Calculated properties

compound  space group  theory  result
Mg₃MoO₆  R3, rhombohedral  derived from HSE06, and from the study of self-trapping (r2SCAN, with the carrier's self-interaction removed), with any spin-orbit correction  theoretical bandgap with any SOC correction, minus the depth of the hole polaron level 1.74 eV
Cu2CdIn2Se5  Cm  r2SCAN+rVV10  minimum anti-site pair energy 0.03 eV